First-principles data

## amorphous Ga-Zn oxide (Ga:Zn = 5:1), Ga atom (bonded to 6 O; to 5 O without the defect; 2.31 Å from the defect) at interstitial H (charge +1; as a hydroxyl; nearest metals Ga at 2.3 Å, Zn at 2.3 Å, Ga at 2.6 Å, Ga at 2.7 Å and Ga at 2.8 Å)
DFT (r2SCAN) results
remark: such values missed their lab check; a learned potential made the glass; includes a lasting rearrangement of the glass
⁷¹Ga QCC (C_Q): 16.8 MHz
EFG asymmetry parameter η: 0.55

## amorphous In-Ga oxide (In:Ga = 1:2), Ga atom (bonded to 5 O; 3.64 Å from the defect) at an O vacancy (charge +2; the missing O was bonded to 1 In and 2 Ga; nearest metals Ga at 2.4 Å, In at 2.5 Å, Ga at 2.5 Å, In at 3.1 Å and Ga at 3.6 Å)
LAK on r2SCAN geometries results
remark: such values missed their lab check; a learned potential made the glass; includes a lasting rearrangement of the glass
⁷¹Ga QCC (C_Q): 15.5 MHz

## amorphous phase of In-Ga-Zn-O with 1:3:6 cation stoichiometry, Ga atom (bonded to 5 O; 2.12 Å from the defect) at an O vacancy (charge 0; the missing O was bonded to 1 Ga and 3 Zn; nearest metals Zn at 1.7 Å, Zn at 1.7 Å, Zn at 1.9 Å, Ga at 2.1 Å and Ga at 3.3 Å)
DFT (r2SCAN) results
remark: such values missed their lab check; a learned potential made the glass
⁷¹Ga QCC (C_Q): 17.6 MHz
EFG asymmetry parameter η: 0.51

## amorphous GaZnO_x (Ga/Zn = 1/5), Ga atom (bonded to 4 O at 1.81 to 1.93 Å), defect-free, quenched sample 3
HSE06 on r2SCAN geometries results
remark: such values missed their lab check; a learned potential made the glass
⁷¹Ga QCC (C_Q): -20.5 MHz

## amorphous phase of In-Ga-Zn-O with 1:4:1 cation stoichiometry, Ga atom (bonded to 4 O and 1 H; to 5 O without the defect; 1.90 Å from the defect) at an O vacancy holding two H (charge +2; as one H on metal and a hydroxyl; the missing O was bonded to 2 Ga and 1 Zn; nearest metals Ga at 1.8 Å, Ga at 1.9 Å, Zn at 2.6 Å, Ga at 2.9 Å and Ga at 3.7 Å)
LAK on r2SCAN geometries results
remark: such values missed their lab check; a learned potential made the glass
⁷¹Ga QCC (C_Q): 24.6 MHz

## amorphous GaZnO_x (Ga/Zn = 1/2), Ga atom (bonded to 4 O; 3.63 Å from the defect) at interstitial H (charge -1; as H on metal; nearest metals Zn at 1.6 Å, Zn at 1.7 Å, Zn at 2.9 Å, Zn at 3.1 Å and Ga at 3.2 Å)
HSE06 on r2SCAN geometries results
remark: such values missed their lab check; a learned potential made the glass; usually not the lowest form at this charge
⁷¹Ga QCC (C_Q): 5.8 MHz

## amorphous In-Ga oxide (In:Ga = 2:1), Ga atom (bonded to 4 O at 1.81 to 1.95 Å), defect-free, quenched sample 7
DFT (r2SCAN) results
remark: such values missed their lab check; a learned potential made the glass; the sign means little, as η is near 1
⁷¹Ga QCC (C_Q): 21.9 MHz
EFG asymmetry parameter η: 0.98

## amorphous phase of In-Ga-Zn-O with 2:3:1 cation stoichiometry, Ga atom (bonded to 4 O; to 5 O without the defect; 3.87 Å from the defect) at an O vacancy (charge 0; the missing O was bonded to 2 In and 2 Ga; nearest metals In at 1.9 Å, Ga at 1.9 Å, Ga at 2.4 Å, In at 2.4 Å and In at 3.6 Å)
DFT (r2SCAN) results
remark: such values missed their lab check; a learned potential made the glass
⁷¹Ga QCC (C_Q): 28.6 MHz
EFG asymmetry parameter η: 0.35